First-principles data

Compound, Symmetry, Case, Theory, Remark, Result
wurtzite AlN, P63mc, "C on N's site next to C on N's site, charge +1, spin 1/2, about Cs symmetry, nucleus: Al with 3 N at 1.86 to 1.91 Å and 1 C at 2.16 Å, 2.16 Å from the atom with the most spin, mean of 2 alike", hybrid DFT (HSE06), this charge is never the stable one, e²qQ/h of ²⁷Al 8.18 MHz; η 0.73; spin density integrated over the atom's Voronoi cell 0.055 electrons; spin-up minus spin-down s occupation in the atom's PAW sphere 0.008 electrons; p-orbital spin population in the atom's PAW sphere 0.020 electrons; integrated d spin density inside the atomic PAW sphere 0.006 electrons
alpha-aluminum oxide, -, "Hf_Al-Hf_Al complex, charge -1, spin 1/2, about Ci symmetry, nucleus: Al with 6 O at 1.74 to 2.05 Å, 3.34 Å from the atom with the most spin, mean of 2 alike", PBEsol on HSE06 geometries, -, e²qQ/h of ²⁷Al -9.66 MHz; spin density integrated over the atom's Voronoi cell 0.004 electrons